Cd2BiSbGa2S8 (space group C2) by SevenNet-0 (machine-learned potential) (remark: doubtful: the cell and its end members may not have kept one structure) => mixing enthalpy with respect to I-4 CdBiGaS4 and I-4 CdSbGaS4 -0.850 meV/atom